Crystal, Space group, Theory, Absorption of a small sphere in water (400 to 700 nm) [μm²/μm³], Absorption of a small sphere in water (700 to 1350 nm) [μm²/μm³]
rhombohedral Rh-In-Sn compound Rh3In3Sn, R-3m, DFT-r2SCAN, 26, 7.7